Calculated properties

compound; system; theory; remark; result
hcp-Ru(0001) with post-deposition-annealed O, 4.0 atoms/nm² placed at random; mean of 2 samples, 101 Å² surface cell; DFT (r2SCAN); the samples are probably one ordered structure; average Ru–O bond length between deposited atoms and the substrate 1.99 Å
RuSi(110) in the CsCl structure with 8.3 × 10^14 O atoms/cm², deposited at random and then annealed; mean of 2 samples, 96 Å² surface cell; DFT (r2SCAN); -; "average Ru–O bond length between deposited atoms and the substrate 2.25 Å; average Si–O bond length between deposited atoms and the substrate 1.73 Å"
hcp Ru(10-11) under a thin melt-quenched RuO2 layer; layer of 43 atoms per nm², mean of 2 samples, cut with its top layer 0.34 Å above the next, 105 Å² surface cell; DFT (r2SCAN); a learned potential made the layer; "average Ru–O bond length between deposited atoms and the substrate 2.04 Å; average Ru-Ru bond length between deposited atoms and substrate atoms 2.96 Å"